[LC-ωPBE-D3(BJ)/SMD//B3LYP-D4] the aqueous cleavage of the Si-O bond of Si(OSiH3)2(OH)-OSiH3 (a cluster model of SiO2) by water (helped by H2SO4), 3 further explicit waters, etchant at 1 mol/L, its parts already together, associative path (remark: this method missed its lab check): effective activation Gibbs energy at 25 °C (maximum rise above the lowest preceding minimum, reactants included) = 74.2 kJ/mol, log10 of the Eyring rate constant per bond (s⁻¹) at 25 °C and 1 M preassociated etchant = -0.2
[ωB97M-V/SMD//B3LYP-D4] the aqueous cleavage of the Si-Si bond of Si(OH)3-SiH3 (a cluster model of silicon) by HF, 2 further explicit waters, etchant at 1 mol/L, associative path (remark: this method missed its lab check): effective activation Gibbs energy at 25 °C (maximum rise above the lowest preceding minimum, reactants included) = 83.1 kJ/mol, log₁₀(k_TST/s⁻¹) per bond (25 °C, [etchant] = 1 M) = -1.8, common logarithm of the per-bond second-order rate constant k2 in L mol⁻¹ s⁻¹ (Eyring theory, 25 °C, infinite dilution) = -1.8
[ωB97M-V/C-PCM//B3LYP-D4] aqueous oxidation of the Ge-Ge bond of Ge(GeH3)(SiH3)(OH)-GeH3 (a cluster model of SiGe) by peracetic acid, 3 additional explicit water molecules, 1 M etchant, single-step oxidation (remark: this method missed its lab check; B3LYP-D4 and ωB97M-V disagree, so the saddle may be misplaced; probably too high, as this functional overestimates saddles with a long O-O bond; ωB97M-V's barriers for Ge and SiGe are far above those from measured etch rates): effective activation Gibbs energy at 25 °C (maximum rise above the lowest preceding minimum, reactants included) = 134.4 kJ/mol, log₁₀(k_TST/s⁻¹) per bond (25 °C, [etchant] = 1 M) = -10.8
[LC-ωPBE-D3(BJ)/SMD//B3LYP-D4] aqueous cleavage of the Si-O bond of SiF3-OAs(OH)2 (a cluster model of arsenic-doped oxide) by acid hydrolysis with H3O⁺, plus 3 explicit H2O, etchant conc. 1 M, proceeding associatively (remark: this method missed its lab check; probably too high, as the hydronium must stay beside the bond): effective activation Gibbs energy at 25 °C (maximum rise above the lowest preceding minimum, reactants included) = 56.6 kJ/mol, log₁₀(k_TST/s⁻¹) per bond (25 °C, [etchant] = 1 M) = 2.9
[ωB97M-V/SMD//B3LYP-D4] H3O⁺-assisted cleavage of the W–O bond by HF in water for the WO2(OH)-OWO2OH cluster model of WO3, microsolvated by 3 additional waters, etchant at 1 mol L⁻¹ with its components already associated, alternative to the lowest-energy path found, new group first adds to the metal (remark: this method missed its lab check; the metal has fewer neighbors than in many solids, so may react far more easily than its film; the metal may hold too few waters; ωB97M-V's barriers on metals are below measured ones; forms with a further bridge, which can be much lower, were left out): effective activation Gibbs energy at 25 °C (maximum rise above the lowest preceding minimum, reactants included) = 49.0 kJ/mol
[DLPNO-CCSD(T)/CBS//B3LYP-D4 plus ωB97M-V/SMD solvation] the aqueous cleavage of the Si-Cl bond of Si(OSiH3)(OH)2-Cl (a cluster model of SiO2 with leftover Cl) by HF, 3 further explicit waters, etchant at 1 mol/L, associative path (remark: this method missed its lab check): effective activation Gibbs energy at 25 °C (maximum rise above the lowest preceding minimum, reactants included) = 54.0 kJ/mol, log₁₀(k_TST/s⁻¹) per bond (25 °C, [etchant] = 1 M) = 3.3
[LC-ωPBE-D3(BJ)/SMD//B3LYP-D4] reaction of H3PO4 with the arsenic-doped oxide model cluster SiF3-OAs(OH)2 in water that breaks the Si–O bond, 3 additional explicit water molecules, 1 M etchant, associative pathway, not the lowest path found (remark: this method missed its lab check): effective activation Gibbs energy at 25 °C (maximum rise above the lowest preceding minimum, reactants included) = 64.2 kJ/mol
[r2SCAN-D4/SMD//B3LYP-D4] hydrolysis of the Ge–Si bond in the SiGe cluster model GeH(SiH3)F-SiH3 by H2O in aqueous solution, direct mechanism in pure water, no adduct, 3 extra explicit H2O, alternative to the lowest-energy path found (remark: this method missed its lab check; ωB97M-V's barriers for Ge and SiGe are far above those from measured etch rates): effective activation Gibbs energy at 25 °C (maximum rise above the lowest preceding minimum, reactants included) = 156.8 kJ/mol
[PBE0-D3(BJ)/SMD//B3LYP-D4] aqueous cleavage of the Si-O bond of Si(OH)2-O in the ring Si(OH)2O(SiH2O)3 (a cluster model of SiO2) by water, associative pathway in pure water, 3 extra explicit H2O (remark: this method missed its lab check): effective activation Gibbs energy at 25 °C (maximum rise above the lowest preceding minimum, reactants included) = 84.3 kJ/mol, log10 k (Eyring, per bond, k in s⁻¹, 25 °C, pure water) = -2.0
[ωB97M-V/C-PCM//B3LYP-D4] Ge-Ge bond-breaking step in germanium etching by aqueous F⁻ (cluster model GeH(GeH3)(OH)-GeH3), 3 additional explicit water molecules, 1 M etchant, associative pathway, not the lowest path found (remark: this method missed its lab check; rough, as a constrained structure stands in for a saddle; ωB97M-V's barriers for Ge and SiGe are far above those from measured etch rates): effective activation Gibbs energy at 25 °C (maximum rise above the lowest preceding minimum, reactants included) = 115.1 kJ/mol
[r2SCAN-D4/SMD//B3LYP-D4] aqueous-phase reaction of F⁻ with the hafnium silicate model cluster Si(OH)3–OHf(OH)3 that breaks the Si–O bond, 3 additional explicit water molecules, 1 M etchant, associative pathway, not the lowest path found (remark: this method missed its lab check; the metal has fewer neighbors than in many solids, so may react far more easily than its film; the metal may hold too few waters; forms with a further bridge, which can be much lower, were left out): effective activation Gibbs energy at 25 °C (maximum rise above the lowest preceding minimum, reactants included) = 55.2 kJ/mol
[LC-ωPBE-D3(BJ)/SMD//B3LYP-D4] cleavage of the Ge–Ge bond in GeH2(OH)-GeH3 (Ge cluster model) by HF in aqueous solution, plus 3 explicit H2O, etchant conc. 1 M, proceeding associatively (remark: this method missed its lab check; ωB97M-V's barriers for Ge and SiGe are far above those from measured etch rates): effective activation Gibbs energy at 25 °C (maximum rise above the lowest preceding minimum, reactants included) = 158.6 kJ/mol, log₁₀(k_TST/s⁻¹) per bond (25 °C, [etchant] = 1 M) = -15.0